Calculated properties

crystal	space group	case	theory	remark	result
zirconium titanium chromium nitride Zr2Ti2Cr3N7	R3m	substitutional S on the N site (site 4 of 7), 14.3% S doping	DFT (PBEsol)	-	DOS within ~0.4 eV of EF 0.441 states/eV per atom; electron spin polarization in an energy window around EF 6.82 %; net spin magnetic moment per cell 5.985 μ_B; largest single-site spin moment (m_max) 2.334 μ_B
intermetallic YRhPt	Imma	neutral antisite Rh on the Pt sublattice, calculated in a cell of 36 atoms	optB88-vdW	-	DOS within ~0.4 eV of EF 0.746 states/eV per atom
Ti3AgAl4	P2/m	neutral Ti vacancy (next to 8 Al and 4 Ti), 32-atom cell, from the pure elements	DFT (PBEsol)	-	defect formation enthalpy ΔHf 1.86 eV
Sn2SeSO10	C2	-	WC	-	calculated VBM–CBM gap 1.81 eV
intermetallic Pd6AuSn12	R-3	neutral Sn-site vacancy (4-fold site), calculated in a cell of 38 atoms	DFT (r2SCAN)	-	mean outward relaxation of the nearest neighbours around the defect 0.105 Å; maximum host-atom displacement Δr_max 0.266 Å
yttrium ruthenium iridium silicide YRuIrSi2	I-4m2	neutral Ru-site vacancy, calculated in a cell of 25 atoms	SG4	-	DOS within ~0.4 eV of EF 0.410 states/eV per atom
intermetallic ScVFe2	P4/mmm	-	DFT (r2SCAN)	-	heat of formation 0.05 eV/atom
ZrSn4S2Se8	Cm	2D sheet, 2-layer	r2SCAN-L	-	E_vac − E_CBM 5.54 eV
intermetallic Ba2PtPdGa6	R-3m	(11-20) face, film 13.1 angstroms in thickness	WC	doubtful: it includes the strain energy of another functional's geometry	specific surface energy 0.88 J/m2
Sc4ZrN4	I4/m	(100) surface, 10.7 Å film	DFT (PBEsol)	-	specific surface energy 2.04 J/m2
titanium molybdenum cobalt germanide Ti3MoCo2Ge3	Amm2	-	BEEF-vdW	-	heat of formation -0.51 eV/atom
BaVAsO6	P312	neutral As self-interstitial, calculated in a cell of 27 atoms	DD-r2SCANH	-	calculated widest gap in the density of states around EF 3.461 eV; calculated energy gap between occupied and unoccupied states 3.461 eV; net spin magnetic moment per cell 3 μ_B; largest single-site spin moment (m_max) 0.843 μ_B